At the r²SCAN ΔSCF on r²SCAN+rVV10 geometries level, a Hf atom (in C12H15Hf; bonded to H and 10 C, and to O of the surface) of the adsorbed product of the step O-Hf(MeCp)2(OMe)* → O-HfH(MeCp)2* + H2C=O (earlier: Hf(MeCp)2Me(OMe) binds at O-H and loses Me as CH4) on hydroxylated α-cristobalite SiO2(101) (single silanols, 4.9 OH/nm²) (adsorbed at a surface density of 0.61 × 10¹⁴ per cm²) (remark: its lab check passed, but had no case like this; its calibration, in a metal, may not carry over; the product may have lower forms; less sure for a transition metal in a compound) shows a binding energy E_b of the hafnium 4f7/2 level with respect to the vacuum level of the surface without adsorbates (calibrated to one measured line) of 21.53 eV. At the HSE06 ΔSCF on r²SCAN+rVV10 geometries level, a surface Hf atom (bonded to 4 F and O, and to 2 N of the adsorbate; 0.1 Å below the adsorbate-free surface's top heavy atom) beside intact adsorbed SiMe2(NMe2)2 on fluorinated (-111) face of monoclinic-phase HfO2 carrying 18.3 fluorine atoms per square nanometer (adsorbed at a surface density of 0.76 × 10¹⁴ per cm²) (remark: its lab check passed, but had no case like this; the surface is metastable, as it has a lower form; its calibration, in a metal, may not carry over; a bond of the surface opens; less sure for a transition metal in a compound) shows a binding energy E_b of the hafnium 4f7/2 level with respect to the vacuum level of the surface without adsorbates (calibrated to one measured line) of 25.05 eV.